DFT results

DFT (r2SCAN) run on CoSbSe (P213) finished: Se 4p electron count per atom (filled states) = 4.5, occupied Se 4p band center relative to the valence band maximum = -3.74 eV
DFT (r2SCAN) run on SrCaTc2O8 (I-4) finished: Tc 4d electron count per atom (filled states) = 4.4, occupied Tc 4d band center relative to the valence band maximum = -6.41 eV, O 2p electron count per atom (filled states) = 4.9, occupied O 2p band center relative to the valence band maximum = -4.70 eV
DFT (r2SCAN) run on Ca4RuO6 (R-3c) finished: Ru 4d electron count per atom (filled states) = 5.9, occupied Ru 4d band center relative to the valence band maximum = -4.08 eV, O 2p electron count per atom (filled states) = 5.2, occupied O 2p band center relative to the valence band maximum = -3.66 eV
DFT (r2SCAN) run on TiRu5Ga4 (P4/mmm) finished: Ga 4p electron count per atom (filled states) = 2.0, Ga 4p-band center vs. EF (occupied states) = -3.87 eV
r2SCAN+rVV10 run on C20H11NO2 (C2/c) finished: C 2p electron count per atom (filled states) = 2.7, occupied C 2p band center relative to the valence band maximum = -5.22 eV, H 1s electron count per atom (filled states) = 0.7, occupied H 1s band center relative to the valence band maximum = -6.02 eV, O 2p electron count per atom (filled states) = 4.6, occupied O 2p band center relative to the valence band maximum = -3.27 eV
DFT (r2SCAN) run on SrAg9Sn2 (R-3m) finished: Ag 4d electron count per atom (filled states) = 9.9, Ag 4d-band center vs. EF (occupied states) = -4.87 eV, Sn 5s electron count per atom (filled states) = 1.8, Sn 5s-band center vs. EF (occupied states) = -6.68 eV, Sn 5p electron count per atom (filled states) = 2.9, Sn 5p-band center vs. EF (occupied states) = -2.71 eV
r2SCAN+rVV10 run on K3Bi3ZrS8 (R-3m) finished: S 3p electron count per atom (filled states) = 4.8, occupied S 3p band center relative to the valence band maximum = -1.90 eV
r2SCAN+rVV10 run on Ba2MgAg3Sb4 (P-4m2) finished: Sb 5p electron count per atom (filled states) = 4.3, Sb 5p-band center vs. EF (occupied states) = -2.84 eV